Crystal, Symmetry, System, Theory, Remark, Result
V2N, P-31m, interstitial Si, r2SCAN, not checked against measurements, "dissolution energy of Si, referenced to bulk Si 4.10 eV"
"interstitial O near SiO₂ on the (0001)/(000-1) faces of 4H-SiC, model 3", -, "5.6 Å into 4H-SiC from interface 1, Si face (0001) of 4H-SiC against SiO₂, bonded to 1 C + 2 Si at charge +2 and to 4 Si at charge -2", TASK, one site in one model; shallow levels aren't counted; its depth differs with its charge, thermodynamically stable charge state with EF at the 4H-SiC valence band maximum 1 e; stable charge state for EF at the 4H-SiC conduction band minimum -2 e
perovskite superlattice with CaTiO₃ and CaZrO₃ layered parallel to the (111) plane, -, "2/2 period, free-standing, monoclinic Pc, apc ≤ bpc ≤ cpc", LDA, not checked against measurements, "lattice constant a 3.852 Å; b-axis length 3.870 Å; cell length c 3.870 Å; V_cell/Z 57.64 Å³; mean bridging-anion bond angle between neighbouring octahedra 148.2 deg; largest deviation of α, β or γ from 90° 1.8 deg"
clean anatase TiO₂(101), -, "Ta atom (bonded to 5 Cl, and to O of the surface) of intact adsorbed TaCl5, surface coverage 0.86 nm⁻²", r2SCAN on r2SCAN+rVV10 geometries, -, "initial-state Bader charge of Ta (no core hole) 2.61 e; Bader atomic charge q(Ta) in the core-hole final state, hole charge counted 2.33 e; Bader electron gain ΔN of the adsorbate in response to core ionization (overestimates the transferred charge) 0.34"
"hydroxylated monoclinic HfO₂(001) surface bearing 7.6 bridging OH/nm², after 3.8 OH/nm² were substituted by Br", -, "reaction OH(surface) + HBr(g) → Br(surface) + H2O(g), A = 1.05 nm² per surface cell", r2SCAN+rVV10, not checked against measurements, interval-averaged reaction energy (coverage from 1.9/nm² to the current coverage) 0.01 eV
"indium gallium oxide (amorphous, 1 In per 5 Ga)", -, "In atom (neighbours O at 2.07, 2.11, 2.16, 2.18, 2.24 and 2.24 Å; nearest metal Ga at 2.88 Å; 3.06 Å from the defect) at interstitial H (charge +1; as a hydroxyl; nearest metals Ga at 2.4 Å, Ga at 2.6 Å, Ga at 2.9 Å, Ga at 2.9 Å and In at 3.1 Å)", LAK ΔSCF on r2SCAN geometries, "not checked against measurements; a learned potential made the glass; includes a lasting rearrangement of the glass; without the cell's charged background, about 0.2 eV higher per unit of positive charge", "EB(In 3d) − ⟨EB(In 3d, defect-free film)⟩ -0.33 eV"
F-43m InSb containing 4.5×10²⁰ cm⁻³ of Cd_In defects (3.12% of In sites), -, "ordered doping with neutral centers, lattice parameters constrained to undoped r2SCAN+rVV10 values, excluding spin-orbit coupling", HSE06 on r2SCAN geometries, not checked against measurements, number of free holes contributed by each dopant atom 1; computed EC − EV of the undoped host 0.317 eV
RuTi, No. 221, "beryllium diffusion via vacancies, occupying the Ti lattice site, associated with a missing Ti atom", RPBE on r2SCAN geometries, not checked against measurements; an upper bound; activation energies built on it missed their lab check, "3D migration barrier 2.53 eV; highest saddle-point energy for solute jumps, relative to the most stable solute–vacancy pair 1.25 eV"
"hydroxylated α-cristobalite SiO₂(101) (single silanols, 4.9 OH/nm²)", -, "surface O atom (bonded to H and Si, and to Ni of the adsorbate; donating an H bond to O; 0.3 Å below the adsorbate-free surface's top heavy atom) beside the adsorbed product of the step O-Ni(C5H5)* + HCOOH → O-Ni(O2CH)* + CpH (earlier: NiCp2 binds at O-H and loses Cp as CpH), surface coverage 0.61 nm⁻²", r2SCAN+rVV10, the product may have lower forms, d(O–H) 0.98 Å; d(O–Si) 1.67 Å; O–Ni(ads) bond length 2.07 Å; H···O distance as donor D in D–H···O 2.08 Å
"hydrogenated amorphous silicon carbide (a-SiC:H, 42 at.% H, Si₄₀C₄₄H₆₀ cell)", -, "reaction Si-C + H2S → Si-SH + H-C of one molecule with one Si-C bond, one site picked for a low TS, d(Si–C) = 1.9 Å, CN(attacked Si) = 4 C, CN(leaving C) = 4 Si, ∠Si–C–Si = 86°, 121°, 122° to the bond", r2SCAN on r2SCAN+rVV10 geometries, not checked against measurements; the glass is a bond-switching model, pre-reactive complex energy relative to the separated reactants (free molecule and empty glass) 0.66 eV
"amorphous mixed oxide of indium, gallium and zinc in the atomic proportions 2:3:1", -, "In atom (neighbours O at 2.08, 2.08, 2.11, 2.12 and 2.25 Å; nearest metal Ga at 3.17 Å; 4.44 Å from the defect) at an O vacancy with one H 3.4 Å away (charge 0; as H on metal; the missing O was bonded to 2 In and 2 Ga; the metals nearest to the vacant site are In at 2.2 Å, In at 2.3 Å, Zn at 2.4 Å, In at 2.7 Å and Ga at 3.2 Å)", LAK on r2SCAN geometries, not checked against measurements; a learned potential made the glass; the isotropic part lacks core polarization; this form is never the stable one in HSE06, isotropic part of the ¹¹⁵In hyperfine tensor 101 MHz; weakest principal hyperfine coupling to the indium-115 nucleus 98.0 MHz; intermediate-magnitude principal value of the ¹¹⁵In hyperfine tensor 98.0 MHz; ¹¹⁵In A-tensor principal value (largest by absolute value) 107 MHz
Ga7AlAs8, F-43m, "Cr on Ga's site, an ordered alloy, on the 4a site with 4 As neighbours at a mean 2.46 Å", r2SCAN, -, unpaired electron count at charge +1 2; unpaired electron count at charge 0 3; unpaired electron count at charge -1 4; Cr local moment for q = +1 (PAW sphere) 2.62 Bohr magnetons; Cr local moment for q = 0 (PAW sphere) 2.97 Bohr magnetons; Cr local moment for q = -1 (PAW sphere) 3.25 Bohr magnetons
"Mg:Hf₀.₇₅Zr₀.₂₅O₂ in the antipolar Pbca phase, 6.25 cation% Mg, with compensating V_O on 3.12% of O sites", -, "cell and ions relaxed to zero stress, single Hf₂₃Zr₇Mg₂O₆₂ SQS cell", HSE06 on r2SCAN+rVV10 geometries, not checked against measurements, computed bandgap energy (counting any defect levels) 5.43 eV
reactant complex of the gas-phase abstraction Ru(CH3)Cp(CO)2 + O → Ru(CH2)Cp(CO)2 + OH, -, on the triplet surface, ωB97X-D3(BJ), -, "ΔS(298 K, 1 bar) relative to separated reactants -102.4 J/(mol K); r(Ru–O) for the extra bond linking the two reactants 2.48 Å; MBO(Ru–O) for the additional bond between reactants 1 and 2 0.39; Hirshfeld partial charge summed over the first reactant's atoms 0.20 e; net unpaired spin population on the atoms from the first reactant 0.51"
amorphous Al₂O₃ film on amorphous InGaZnO₄, -, O atom (bonded to 3 Al at 1.81 to 1.88 Å; 4.8 Å into the amorphous Al2O3 from the interface) in a stack, HSE06 ΔSCF, atoms' shifts narrowly missed their lab check; one small model of the interface, "O 1s core-electron binding energy shift (ΔCEBE), with the a-Al₂O₃ interior average set to zero -0.48 eV"
RhAl, No. 221, "tungsten diffusion via vacancies, occupying the Al lattice site, associated with a missing Al atom", RPBE on r2SCAN geometries, not checked against measurements, solute–vacancy binding energy (positive = attractive) 0.23 eV
zinc-blende InAs, -, "tin on the arsenic site, defect charge +1, spin magnetic moment 2 μB", PBEsol, "rough, as its electronic state depends on the k-points", Sn-In bond length (3 nearest In atoms) 2.76 Å; 4th shortest Sn–In interatomic distance 2.79 Å
"Si0.5Ge0.5(100)-(2×1), with one Cl on each dimer atom", -, "surface Si atom (bonded to Ge and Si, and to 2 O of the adsorbate; 2.9 Å below the adsorbate-free surface's top heavy atom) beside reacted O3 (split into 2 × O (on Si) and O (on Ge and Si)), coverage 0.82 per nm²", r2SCAN ΔSCF on r2SCAN+rVV10 geometries, one random arrangement of the alloy; other products may be lower, BE(Si 2p3/2) relative to E_vac of the surface prior to adsorption (single-line experimental calibration) 106.60 eV; XPS chemical shift of Si 2p3/2 from the substrate component 1.29 eV; ΔBE_initial(Si 2p3/2) vs. substrate peak 0.52 eV; final-state term of ΔEB(Si 2p3/2) relative to the substrate peak 0.77 eV
clean InN(0001)-2×2 with In adatoms, -, "reaction Ga(CH3)3(g) → Ga(CH3)2* + CH3* (dissociative adsorption; Ga(CH3)2 goes to the In adatom and CH3 to the In rest atom) at an adatom and the nearest rest atom (bare In and bare In), 1.30 nm² cell", RPBE//r2SCAN+rVV10, not checked against measurements; its electronic state is in doubt, "reaction energy with the separated reactants as the zero of energy, to the product 0.01 eV"
Al₃Sc, No. 221, "freestanding 1.3 nm thick membrane with (110) surface orientation, made, 9 atomic layers thick, Al-terminated top and bottom, top side covered with 4.2 ordered Cl adatoms per nm²", RPBE on rescaled r2SCAN geometries, -, electronic density of states D(EF) per atom of the conducting material 0.435 states/(eV atom)
clean Ge(001)-(2×1) apart from the reaction site, -, "reaction SH* → S* + H* (decomposition of an adsorbed fragment; the group's H moves to a surface Ge atom that is bonded to its site, and its S atom bonds to a surface Ge atom that is two bonds from its site) at neighbouring atoms of two dimers in one row (Ge-SH and Ge-H), lateral cell area of 2.56 nm²", r2SCAN+rVV10, "a state with two lone dangling bonds may have a lower, spin-polarized form", "H–Ge distance for the bond formed in the reaction, in the product 1.54 Å; S–Ge distance for the bond formed in the reaction, in the product 2.37 Å"
"hydroxylated wurtzite ZnO(10-10), with 3.0 terminal OH, 3.0 bridging OH and 3.0 H2O per nm²", -, "reaction O-H* + MgCp2 → O-Mg(C5H5)* + CpH (first ligand exchange), 1.34 nm² cell", rev-vdW-DF2//r2SCAN+rVV10, r2SCAN+rVV10 missed its lab check on barriers; a higher saddle may lie on the way; other bonds change too, activation barrier relative to the adsorbed state 0.40 eV; ΔETS with reactants at infinite separation as reference -0.73 eV; ΔE‡_rev (adsorbed products) 0.81 eV; effective energy barrier including the desorption step (largest climb from any state to any later state) 0.57 eV
F on O's site in amorphous In-Ga oxide (In:Ga = 3:1), -, "at an O site originally bonded to Ga at 1.95 Å, In at 2.14 Å, In at 2.26 Å, In at 2.45 Å", r2SCAN, a learned potential made the glass; not checked against measurements; one site in one model; includes a lasting rearrangement of the glass, "Fermi level, counted upwards from the conduction band minimum, at which the ion takes two electrons and parts into a neutral O vacancy and a distant ion (charge +1) 1.11 eV"
NbSi₂, No. 180, "rhodium diffusion via vacancies, occupying the Si lattice site, associated with a missing Si atom", r2SCAN, -, rhodium Bader net charge in the minimum-energy state -0.78 e; Rh magnetic moment in the lowest-energy configuration 0 Bohr magnetons; ground-state relaxation volume 0.1 Å³; shortest Rh–Si interatomic distance in the most stable configuration 2.51 Å; shortest Rh–Nb interatomic distance in the most stable configuration 2.58 Å